{"compound": "ZrPbTeSe6", "space_group": "Cm", "method": "WC", "remark": "doubtful: it includes the strain energy of another functional's geometry", "energy of mixing from Pb2TeSe6 and Zr2TeSe6 in the C2/m structure [meV/atom]": 65.17}